compound, system, theory, remark, "Et − Ev (0/-1), a-InGaZnO₄ [eV]"
N replacing O near the interface of an amorphous SiO₂ layer on amorphous InGaZnO₄, "6.5 Å deep in a-InGaZnO₄, measured from interface 1", HISS, one site in one model; a metastable level in HSE06; the same calculation in HSE06 missed its lab check, 2.45